compound	space group	case	functional	lattice strain perpendicular to the (0001) planes [%]
ZrVN2	P-3m1, #164	-1.5% (0001) biaxial strain	PBEsol	1.016
GeBi3SbTe7	P3m1, #156	-1.5% (0001) biaxial strain	rev-vdW-DF2	1.721
MoSn2	P6_222, #180	+0.8% (0001) biaxial strain	PBEsol	-0.494
RbLaS2	R-3m, #166	+1% (0001) biaxial strain	PBE	-0.726
SnGe7	R3m, #160	+1.5% (0001) biaxial strain	PBEsol	-0.683
1T-TiSe2	P-3m1	-2.4% biaxial strain in the (0001) plane	PBE+D3(BJ)	1.471
SiGe	R-3m, #166	-2% (0001) biaxial strain	PBE	0.788
2H-silicon carbide	-	+1% (0001) biaxial strain	PBE	-0.183
ZrWTi2C4	R-3m, #166	-1.5% (0001) biaxial strain	PBEsol	1.011
BaSr2P2O8	R-3m, #166	+4.5% (0001) biaxial strain	PBE	-2.497
CdZnS2	P3m1	+3% biaxial strain in the (0001) plane	PBEsol	-2.178
MoVS3Se	P3m1, #156	-1.2% (0001) biaxial strain	PBE+D3(BJ)	0.473